{"formula": "Se2O5", "sg": "P2_1/c", "case": "(100)-oriented surface, 2 O termination above 3 O, from the bulk band edges", "xc": "HSE06", "E_vac − E_CBM [eV]": 4.48}
{"formula": "C7H3AgN2O6", "sg": "P2_1/c", "case": "(010)-oriented surface, O termination above ON, from the bulk band edges", "xc": "HSE06", "E_vac − E_CBM [eV]": 4.76}